DFT results

| crystal | symmetry | theory | calculated min. direct gap [eV] |
|---|---|---|---|
| ordered Mg₀.₇₅Zn₀.₂₅O | No. 123 | hybrid DFT (HSE06) | 5.370 |